- RuPtMn2 [F-43m], on the lattice of FePtMn2: DFT-PBE (remark: doubtful) calculated energy band gap 0.00 eV